First-principles data

[ωB97M-V//ωB97X-D3(BJ)] gaseous Mo(tBu)F5, name: (tert-butyl)pentafluoromolybdenum: Mo 4d share of the extra electron's orbital in the relaxed anion = 70 %, F 2p share of the extra electron's orbital in the relaxed anion = 23 %, share of the extra electron's orbital in the relaxed anion that lies outside the free atoms' occupied shells = 6 %, root-mean-square radius of the extra electron's orbital in the relaxed anion = 1.3 Å
[ωB97M-V//ωB97X-D3(BJ)] gaseous MoCl5(NCO), name: pentachloro(isocyanato)molybdenum: Mo 4d share of the extra electron's orbital in the relaxed anion = 60 %, Cl 3p share of the extra electron's orbital in the relaxed anion = 37 %, root-mean-square radius of the extra electron's orbital in the relaxed anion = 1.8 Å
[ωB97M-V//ωB97X-D3(BJ)] gaseous MoClI, name: chloroiodomolybdenum: Mo 4d share of the extra electron's orbital in the relaxed anion = 73 %, I 5p share of the extra electron's orbital in the relaxed anion = 15 %, Cl 3p share of the extra electron's orbital in the relaxed anion = 10 %, root-mean-square radius of the extra electron's orbital in the relaxed anion = 1.8 Å
[ωB97M-V//ωB97X-D3(BJ)] gaseous Mo(EtCp)(CO), name: carbonyl(ethylcyclopentadienyl)molybdenum (remark: a ground state's spin is unsure): Mo 4d share of the extra electron's orbital in the relaxed anion = 53 %, C 2p share of the extra electron's orbital in the relaxed anion = 31 %, O 2p share of the extra electron's orbital in the relaxed anion = 6 %, share of the extra electron's orbital in the relaxed anion that lies outside the free atoms' occupied shells = 10 %, root-mean-square radius of the extra electron's orbital in the relaxed anion = 2.0 Å
[ωB97M-V//ωB97X-D3(BJ)] gaseous MoBr(CO)4, name: bromotetracarbonylmolybdenum: Mo 4d share of the extra electron's orbital in the relaxed anion = 54 %, O 2p share of the extra electron's orbital in the relaxed anion = 20 %, C 2p share of the extra electron's orbital in the relaxed anion = 14 %, Br 4p share of the extra electron's orbital in the relaxed anion = 7 %, root-mean-square radius of the extra electron's orbital in the relaxed anion = 1.9 Å
[ωB97M-V//ωB97X-D3(BJ)] gaseous MoF2Cl3, name: trichlorodifluoromolybdenum: Mo 4d share of the extra electron's orbital in the relaxed anion = 65 %, Cl 3p share of the extra electron's orbital in the relaxed anion = 20 %, F 2p share of the extra electron's orbital in the relaxed anion = 10 %, share of the extra electron's orbital in the relaxed anion that lies outside the free atoms' occupied shells = 4 %, root-mean-square radius of the extra electron's orbital in the relaxed anion = 1.6 Å
[ωB97M-V//ωB97X-D3(BJ)] gaseous Mo(NtBu)2Cl, name: bis(tert-butylimido)chloromolybdenum: Mo 4d share of the extra electron's orbital in the relaxed anion = 69 %, Mo 5s share of the extra electron's orbital in the relaxed anion = 25 %, root-mean-square radius of the extra electron's orbital in the relaxed anion = 1.6 Å
[ωB97M-V//ωB97X-D3(BJ)] gaseous MoCp2F, name: bis(cyclopentadienyl)fluoromolybdenum: Mo 4d share of the extra electron's orbital in the relaxed anion = 60 %, C 2p share of the extra electron's orbital in the relaxed anion = 32 %, F 2p share of the extra electron's orbital in the relaxed anion = 5 %, root-mean-square radius of the extra electron's orbital in the relaxed anion = 1.8 Å
[ωB97M-V//ωB97X-D3(BJ)] gaseous MoCl(OEt), name: chloro(ethoxo)molybdenum: Mo 4d share of the extra electron's orbital in the relaxed anion = 73 %, O 2p share of the extra electron's orbital in the relaxed anion = 14 %, Cl 3p share of the extra electron's orbital in the relaxed anion = 8 %, root-mean-square radius of the extra electron's orbital in the relaxed anion = 1.6 Å
[ωB97M-V//ωB97X-D3(BJ)] gaseous MoCl2(NMe2), name: dichloro(dimethylamido)molybdenum: Mo 4d share of the extra electron's orbital in the relaxed anion = 45 %, N 2p share of the extra electron's orbital in the relaxed anion = 42 %, H 1s share of the extra electron's orbital in the relaxed anion = 9 %, root-mean-square radius of the extra electron's orbital in the relaxed anion = 1.9 Å
[ωB97M-V//ωB97X-D3(BJ)] gaseous MoS3, name: molybdenum trisulfide: Mo 4d share of the extra electron's orbital in the relaxed anion = 71 %, Mo 5s share of the extra electron's orbital in the relaxed anion = 16 %, S 3p share of the extra electron's orbital in the relaxed anion = 12 %, root-mean-square radius of the extra electron's orbital in the relaxed anion = 1.5 Å
[ωB97M-V//ωB97X-D3(BJ)] gaseous Mo(NtBu)2Cl2, name: bis(tert-butylimido)dichloromolybdenum: Mo 4d share of the extra electron's orbital in the relaxed anion = 63 %, Cl 3p share of the extra electron's orbital in the relaxed anion = 16 %, N 2p share of the extra electron's orbital in the relaxed anion = 10 %, share of the extra electron's orbital in the relaxed anion that lies outside the free atoms' occupied shells = 6 %, root-mean-square radius of the extra electron's orbital in the relaxed anion = 1.7 Å
[ωB97M-V//ωB97X-D3(BJ)] gaseous MoF2Cl2, name: dichlorodifluoromolybdenum: Mo 4d share of the extra electron's orbital in the relaxed anion = 66 %, Cl 3p share of the extra electron's orbital in the relaxed anion = 27 %, root-mean-square radius of the extra electron's orbital in the relaxed anion = 1.7 Å
[ωB97M-V//ωB97X-D3(BJ)] gaseous MoCpCl, name: chloro(cyclopentadienyl)molybdenum: Mo 4d share of the extra electron's orbital in the relaxed anion = 63 %, Mo 5s share of the extra electron's orbital in the relaxed anion = 29 %, root-mean-square radius of the extra electron's orbital in the relaxed anion = 1.8 Å
[ωB97M-V//ωB97X-D3(BJ)] gaseous MoO2(acac)2, name: bis(acetylacetonato)dioxomolybdenum: Mo 4d share of the extra electron's orbital in the relaxed anion = 61 %, O 2p share of the extra electron's orbital in the relaxed anion = 31 %, share of the extra electron's orbital in the relaxed anion that lies outside the free atoms' occupied shells = 5 %, root-mean-square radius of the extra electron's orbital in the relaxed anion = 1.6 Å
[ωB97M-V//ωB97X-D3(BJ)] gaseous MoO2Cl(NMe2), name: chloro(dimethylamido)dioxomolybdenum: Mo 4d share of the extra electron's orbital in the relaxed anion = 64 %, O 2p share of the extra electron's orbital in the relaxed anion = 18 %, Cl 3p share of the extra electron's orbital in the relaxed anion = 8 %, share of the extra electron's orbital in the relaxed anion that lies outside the free atoms' occupied shells = 5 %, root-mean-square radius of the extra electron's orbital in the relaxed anion = 1.6 Å
[ωB97M-V//ωB97X-D3(BJ)] gaseous MoCpF2, name: (cyclopentadienyl)difluoromolybdenum: Mo 4d share of the extra electron's orbital in the relaxed anion = 71 %, C 2p share of the extra electron's orbital in the relaxed anion = 13 %, Mo 5s share of the extra electron's orbital in the relaxed anion = 11 %, root-mean-square radius of the extra electron's orbital in the relaxed anion = 1.6 Å